C-site Cl (Cl(C)) (site 5 of 7) in Ti3TaNb3C7 [#160] (doped with 14.3% chlorine) was studied in r2SCAN meta-GGA, where its unit-cell edge length a equals 3.140 Å, its cell parameter along the c axis equals 57.90 Å, its average distance from the dopant site to its 6 nearest neighbors equals 2.837 Å and its volume change per atom equals 9.217 %.
Within PBEsol+D3, a (001) slab of CsAgCl2 (approx. thickness 11 Å, Cu instead of the outermost Ag) is found to have a VBM depth below vacuum of 3.95 eV.
A (100) film of SrPd2Sb2 (about 14 Å thick) was studied in GGA-PBEsol, where its unit-cell edge length a equals 4.629 Å, its b equals 10.65 Å, its mean nearest-neighbour (NN) spacing equals 2.750 Å and its vertical distance between the top and bottom atoms equals 12.03 Å.
Within GGA-PBEsol, Y5Sc4Rh4 [#87] (remark: without LO-TO splitting) is found to have a maximum zone-center phonon frequency (no LO-TO splitting) of 250 cm^-1.